First-principles data

ferroelectric orthorhombic HfO2, oxygen-site nitrogen, global-minimum configuration found for each charge state by HSE06 (remark: not checked against measurements) → E(0/+) - E_VBM 1.81 eV, pressure coefficient of the energy separation from the VBM up to the (+1/0) level -18 meV/GPa, shift per unit pressure of the (+1/0) trap depth measured from the conduction band edge, EC − ET 27 meV/GPa
Se_ad on the S-terminated surface of free-standing monolayer MoSSe (Janus 2H) by r2SCAN+rVV10 (remark: such values missed their lab check) → E(0/+) - E_VBM -0.25 eV, E_CBM - E(0/+) 1.92 eV, (+1/0) charge transition level relative to the vacuum level -6.13 eV
4H-SiC (space group P63mc, No. 186), carbon-site germanium, site 2b, first coordination shell 4 × Si, average site–Si distance 1.88 Å by r2SCAN with HSE06 band edges (remark: the host's gap may be too narrow) → E(0/+) - E_VBM 0.65 eV, E_CBM - E(0/+) 2.49 eV
2H-WSe2, titanium interstitial defect by DD-RSH-CAM (remark: a lower state may be missing; a less sure level; may be too deep; less sure for a partly filled d or f shell; a charge may not be stable; this method missed its lab check) → E(0/+) - E_VBM 1.36 eV, E_CBM - E(0/+) 0.15 eV
amorphous AlN with one added Cu atom, cell average, taking the minimum-energy configuration from each cell by PBEsol on r2SCAN geometries (remark: not checked against measurements; a learned potential made the glass; a charge between them is left out, as it didn't stay on the guest) → E(-/+) - E_VBM 1.76 eV
beta-Si3N4, silicon-site iridium, spin magnetic moments of 1 and 0 μB in charge states -2 and -3, respectively, metastable in charge state -2 by HISS (remark: the spin is unsure; this method missed its lab check) → E(3-/2-) - E_VBM 4.98 eV, E_CBM - E(3-/2-) 1.65 eV
zinc-blende GaAs (space group F-43m, No. 216), gallium-site bismuth by DD-RSH-CAM (remark: spin-orbit coupling matters here, and is left out) → E(+/2+) - E_VBM 0.42 eV, E_CBM - E(+/2+) 1.15 eV, E(0/+) - E_VBM 0.83 eV, E_CBM - E(0/+) 0.74 eV
α-quartz SiO2 (space group P3221), interstitial Cu, net spin 1 μB at charge 0 and 0 μB at charge -1, in a metastable form at charge -1 by HISS (remark: one charge is never the lowest (negative U); this method missed its lab check) → E(-/0) - E_VBM 6.64 eV, E_CBM - E(-/0) 2.34 eV